DFT results

When Pt4Sr3Sb4 [Immm] is calculated with r2SCAN+rVV10, the resistivity times mean free path along worst axis is 30.0 ×10⁻¹⁶ Ω m². When Eu3BiV4O16 [C222] is calculated with r²SCAN, the magnetic moment is 0.75 μB per atom. We ran r2SCAN+U on CrSrBaO4 [P21/m] and found that its energy above hull is 49 meV/atom and its density is 4.77 g/cm³. We ran r²SCAN on ZrTaRu [Cmcm] and found that its mean interband ε2 from 800 to 2500 nm is 32. When CoNbAs2 [Pnma] is calculated with r²SCAN, the electrons per atom (filled shells, As 4p) is 3.5 and the band centre from the Fermi level (filled shells, As 4p) is -4.16 eV. When Pu3BiRb3S8 [R-3m] is calculated with r2SCAN+rVV10, the calculated band gap is 0.00 eV. When VTaGeC [P63mc] is calculated with r²SCAN, the mean Bader basin volume (Ta) is 12.8 Å³, the mean Bader basin volume (V) is 9.1 Å³, the mean Bader basin volume (Ge) is 18.9 Å³ and the mean Bader basin volume (C) is 11.2 Å³. We ran r²SCAN on PdSbO4 [Pnc2] and found that its field gradient Vzz (Sb) is -2.57 ×10²¹ V/m², its field gradient's asymmetry (Sb) is 0.42, its quadrupole coupling size (Sb) is 33.7 MHz and its highest NQR line (Sb) is 9.79 MHz. When InN3H9Cl3 [P-1] is calculated with HSE06, the calculated band gap is 5.49 eV. We ran r²SCAN on ordered AuIn0.5Al0.5 [P21/m] and found that its elastic constant (C46) is 1.2 GPa. We ran r2SCAN+rVV10 on DyErAg2Te4 [Cmm2] and found that its electron mass (along c) is 0.32 m_e, its electron mass (along b) is 0.62 m_e and its electron mass (along a) is 1.2 m_e. We ran r²SCAN on Cu2RuSc3 [Cmmm] and found that its electrons per atom (filled shells, Sc 3d) is 1.9, its band centre from the Fermi level (filled shells, Sc 3d) is -2.02 eV, its electrons per atom (filled shells, Ru 4d) is 7.6, its band centre from the Fermi level (filled shells, Ru 4d) is -2.16 eV, its electrons per atom (filled shells, Cu 3d) is 9.7 and its band centre from the Fermi level (filled shells, Cu 3d) is -3.34 eV.